Calculated properties

compound & symmetry & system & functional & remark & result \\
\hline
single Cl-for-Si substitution 0.3 Å under the mixed Ni–Si termination of NiSi(111) & - & indexed with b < a < c, Cl off-site after relaxation & r²SCAN+rVV10 on rescaled rev-vdW-DF2 geometries & the same calculation in rev-vdW-DF2 missed its lab check on pure metals & Cl-for-Si substitutional energy with μ(Cl) = E(HCl, gas) − ½E(H₂, gas) and μ(Si) = E(solid Si) per atom -0.03 eV; energy of segregation from the corresponding site 4.9 Å deep to this site (negative if favorable) -3.22 eV \\
amorphous HfO₂ surface bearing 6.7 OH groups per nm² & - & reaction O-H* + HfCp2Cl2 → O-Hf(C5H5)2Cl* + HCl (HfCp2Cl2 = dichlorobis(cyclopentadienyl)hafnium) at a full inhibitor layer of butanethiol (bound by BuSH + OH* → C4H9S* + H2O; 3.3 per nm²), less one molecule per cell,, lateral cell area: 1.19 nm² & HSE06-D3(BJ)//r²SCAN+rVV10 & not checked against measurements; from a constrained structure, not a true saddle; one patch of a glass that a learned potential made & energy of the transition state with respect to the separated reactants -0.85 eV; Ea from the adsorbed state 0.08 eV; shift of the transition-state energy by the inhibitor, inhibited less uninhibited surface, each at its best site -0.05 eV \\
a-InGaZnO (In:Ga:Zn = 5:1:6) & - & In atom (neighbours O at 2.13, 2.18, 2.24, 2.27 and 2.27 Å; H at 1.84 Å; nearest metal Zn at 2.85 Å; 1.84 Å from the defect) at interstitial H (charge -1; as H on metal; nearest metals In at 1.8 Å, Zn at 2.2 Å, Zn at 2.5 Å, Zn at 3.2 Å and In at 3.3 Å) & HSE06 ΔSCF on r²SCAN geometries & not checked against measurements; a learned potential made the glass; usually not the lowest form at this charge; without the cell's charged background, about 0.2 eV higher per unit of positive charge & ΔEB(In 3d) with respect to the pristine-film In average -0.60 eV \\
free-standing (100) film of 8 cation layers cut from body-centred tetragonal (P42/mnm) AlN & - & indices in the a, b, c = 5.3, 5.3, 3.1 Å setting, adsorbate-free & r²SCAN+rVV10 & not checked against measurements & average bond length d_avg in cation layer 1 from the surface (mean of both sides of the slab) 1.831 Å; average bond length d_avg in cation layer 2 from the surface (mean of both sides of the slab) 1.874 Å; average bond length d_avg in cation layer 3 from the surface (mean of both sides of the slab) 1.881 Å; average bond length d_avg in cation layer 4 from the surface (mean of both sides of the slab) 1.882 Å \\
one He atom on free-standing monolayer h-BN with a triangular nine-atom hole (six B and three N) whose 9 rim atoms each carry one H & - & - & HSE06-D3(BJ) on r²SCAN+rVV10 geometries & r2SCAN+rVV10 missed its lab check on the few such cases measured & physisorption energy E_phys (negative if exothermic) -0.023 eV \\
ditungsten nitride & R3̄m, #166 & - & rev-vdW-DF2 & not checked against measurements & heat of formation at 298 K from solid tungsten and N₂ gas at 1 bar, with harmonic phonons -0.270 eV per atom \\
initially clean InP(110) with 8.2 adsorbed HF molecules per nm² & - & lateral cell area of 1.47 nm² & r²SCAN+rVV10 & a rebuilt layer, which a real surface needn't reach; from a provisional projection & average ICOHP(F–In) (added F bound to 2 In, one or more of which sit over 0.6 Å above it) -3.14 eV; mean fluorine–indium bond order from ICOBI for added fluorine that is 2-fold coordinated by indium and sits over 0.6 Å below at least one of those atoms 0.32 \\
α-cristobalite SiO2(101) with 4.9 single silanols per nm² & - & reaction O-MoCl4* + H2S → O-MoCl3(SH)* + HCl (co-reactant's ligand exchange; following O-H* + MoCl5 → O-MoCl4* + HCl; the grafted Mo is bonded to one O of the surface), 1.63 nm² cell & RPBE//r²SCAN+rVV10 & not checked against measurements & E_ads of the unreacted molecule (negative = bound) 0.02 eV; reaction energy from separated reactants to separated products 0.16 eV; ΔE_rxn from the separated reactants to the separated products, at the most favourable site found -0.08 eV; reaction energy ΔE, separated reactants → adsorbed products (before desorption) 0.05 eV; energy required to desorb the gaseous product 0.11 eV \\
(112) facet of tetragonal WSi₂, Si-terminated, with adsorbed SiCl & - & simulation cell of 1.24 nm² in the surface plane & RPBE//rev-vdW-DF2 & not checked against measurements; the surface itself rearranges; at best metastable in rev-vdW-DF2 & coverage-dependent average formation energy per adsorbate, θ = 9.6 nm⁻², relative to SiH₄, HCl and H₂ in the gas phase -0.40 eV \\
Si & Fd-3m & slip by 1/2[1-10] on (111), in the shuffle set, under 3% compressive strain along the plane's normal, counting the work against that constant stress & PBEsol on r²SCAN geometries & not checked against measurements & unstable stacking fault energy γ_usf with in-plane relaxation also allowed 1238 mJ/m² \\
a free-standing (001) film of 2 cation layers cut from tetragonal (P42/nmc) ZrO2 & - & indexed on a 3.6 × 3.6 × 5.2 Å cell, with 2 H2O taken up on each face per 26 Å² cell & r²SCAN+rVV10 & not checked against measurements; the film left that phase as it relaxed, and what it became depends on the search & surface excess energy per unit area relative to the parent crystal and gaseous H₂O at 0 K, averaged over both sides -0.190 J/m²; E_form from bulk monoclinic P21/c and free molecular H₂O at 0 K -92.0 meV per cation \\
HCHO* → CH₂* + O* on Al/Rh-terminated RhAl(110) & - & - & RPBE//rev-vdW-DF2 & not checked against measurements & energy change of the surface reaction, each species adsorbed on its own -0.31 eV \\